{"formula": "ZnCuHf4N2", "sg": "P-6m2", "xc": "HISS+SOC", "theoretical energy band gap [eV]": 0.0}
{"formula": "AuCd5", "sg": "P-62m", "case": "on the lattice of AuAg5", "xc": "SCAN", "theoretical energy band gap [eV]": 0.0}
{"formula": "CaCdSn2O6", "sg": "Imm2", "xc": "PBEsol", "theoretical energy band gap [eV]": 1.5}
{"formula": "Ti3Co2Cu", "sg": "P4/mmm", "case": "+3% biaxial strain in the (001) plane, other dimensions held", "xc": "LDA", "theoretical energy band gap [eV]": 0.0}
{"formula": "NbPd", "sg": "Pmma", "xc": "HSE06", "theoretical energy band gap [eV]": 0.0}
{"formula": "YCo2SiAs", "sg": "I4mm", "case": "on the lattice of YCo2SiP", "xc": "rev-vdW-DF2", "theoretical energy band gap [eV]": 0.0}
{"formula": "K3TaS4", "sg": "I-43m", "xc": "r2SCAN", "theoretical energy band gap [eV]": 2.9}
{"formula": "ZnCu3Y2", "sg": "R-3m", "case": "using the Y2Ir3Zn cell parameters", "xc": "HSE06", "theoretical energy band gap [eV]": 0.0}
{"formula": "In4P3Sb", "sg": "R3m", "case": "on the lattice of In4P3As", "xc": "HSE06", "theoretical energy band gap [eV]": 0.2}
{"formula": "ZnMoS4", "sg": "P2/c", "xc": "HSE06", "theoretical energy band gap [eV]": 0.0}
{"formula": "Ba2SeH2", "sg": "I4/mmm", "case": "+1% biaxial strain in the (100) plane, other dimensions held", "xc": "HSE06", "theoretical energy band gap [eV]": 2.9}
{"formula": "cadmium telluride", "sg": "P42/mnm", "xc": "HSE06", "theoretical energy band gap [eV]": 1.6, "experimental value": "CdTe (phase not stated): band gap = 1.5 eV (unstressed)"}
{"formula": "Pt2PdFe", "sg": "P4/mmm", "case": "-1.5% axial strain in the [110] direction", "xc": "HSE06", "theoretical energy band gap [eV]": 0.0}
{"formula": "Ru2O2IBr3", "sg": "P1", "xc": "r2SCAN", "theoretical energy band gap [eV]": 0.0}
{"formula": "TiScP2", "sg": "I41/amd", "case": "using the ScHfP2 cell parameters", "xc": "HSE06", "theoretical energy band gap [eV]": 0.0}
{"formula": "SiGe", "sg": "P-6m2", "xc": "LDA", "theoretical energy band gap [eV]": 0.2, "experimental value": "Si0.5Ge0.5 (alloy, amorphous): optical gap = 1.45 eV (film, hydrogenated a-Si,Ge:H, about 50 at.% Ge, glow discharge, Tauc plot)"}